DFT results

Within r2SCAN+rVV10//rev-vdW-DF2, the reaction MoF6* → MoF5* + F* on Si-terminated tetragonal MoSi2(112) precovered with 14.5 F per nm² (1.24 nm² cell) (remark: the same calculation in rev-vdW-DF2 missed its lab check on clean surfaces' barriers; the surface itself rearranges; the layer rearranges into a lower form than its reference; it may split as it lands; the layer has a lower arrangement that the search missed; counts from the reactant's rearranged layer; the top may be too high, as its layer is in a higher form than the reactant's; may include a further rebuilding of the surface; no saddle was found on the path; the top lies below the separated reactants or products) is found to have a barrier along the proposed path, relative to the adsorbed reactant of -0.33 eV. Within RPBE//rev-vdW-DF2, the reaction Ni(tmeda)Cl2* → Ni(tmeda)Cl* + Cl* on Al/Ni-terminated NiAl(110) precovered with 6.1 Cl per nm² (1.64 nm² cell, tmeda: tetramethylethylenediamine) (remark: the barrier may be too high, as the path starts above the reactants' lowest state; the layer rearranges into a higher form than its reference, and a lower one may exist; the search may have missed a lower arrangement of the layer; no saddle was found on the path; may be bound too weakly, as this method favours another spin) is found to have a barrier along the proposed path, relative to the adsorbed reactant of 1.29 eV and an adsorbate-induced change in the proposed pathway's maximum energy with respect to the clean surface (gas reference) of 1.05 eV. MoP(PF3)3* decomposition to Mo(PF3)3* + P* over Mo/N-terminated β-Mo2N(001) was studied in RPBE//rev-vdW-DF2 (remark: the program warned about an electronic state; no saddle was found on the path), where its barrier along the proposed path, relative to the adsorbed reactant equals 0.42 eV. Within RPBE//rev-vdW-DF2, the reaction MoO2Cl2* → MoOCl2* + O* on Mo(321) precovered with 12.6 NH per nm² (1.11 nm² cell) (remark: a bond is so stretched that an adsorbate may be little more than its pieces; it may split as it lands; the barrier may be far too high, as the path may not begin at the reactant's lowest pose; the layer rearranges into a higher form than its reference, and a lower one may exist; the barrier may be far too high, as the top wasn't joined to the reactant; no saddle, as the path falls straight to the products) is found to have a barrier along the proposed path, relative to the adsorbed reactant of 0.63 eV. Within optB88-vdW//rev-vdW-DF2, Al(CH3)2Cl* → Al(CH3)Cl* + CH3* on Al-terminated RuAl(100) with 11.2 CO nm⁻² preadsorbed (1.07 nm² surface supercell) (remark: the same calculation in rev-vdW-DF2 missed its lab check on clean surfaces' barriers; the layer rearranges into a higher form than its reference, and a lower one may exist; the barrier may be far too high, as the top wasn't joined to the reactant; no saddle, as the path falls straight to the products) is found to have a barrier along the proposed path, relative to the adsorbed reactant of 3.88 eV and a top of the proposed energy profile, with the gas-phase reactant as the zero of energy of 3.42 eV. the decomposition of SiH3Br* to SiH2Br* and H* on the Sc/Si-terminated (010) surface of ScSi indexed with c < a < b was studied in rev-vdW-DF2 (remark: this method missed its lab check; it probably has a faster way to split; no saddle was found on the path), where its barrier along the proposed path, relative to the adsorbed reactant equals 0.00 eV and its top of the proposed energy profile, with the gas-phase reactant as the zero of energy equals -1.71 eV. Within rev-vdW-DF2, Ti(CH3)2* → Ti(CH3)* + CH3* on the Si/Ti-terminated C54-TiSi2(131) surface, indexed with a < b < c (remark: this method missed its lab check; the surface itself rearranges; no saddle was found on the path) is found to have a barrier along the proposed path, relative to the adsorbed reactant of 1.20 eV. Within RPBE//rev-vdW-DF2, SiH3N(CH3)2* → SiH2N(CH3)2* + H* on Co-precovered, Si-terminated CoSi2(111) (5.4 Co/nm²) (1.12 nm² surface supercell) (remark: an adsorbed state may be short-lived; it may split as it lands; no saddle was found on the path) is found to have a barrier along the proposed path, relative to the adsorbed reactant of 0.01 eV.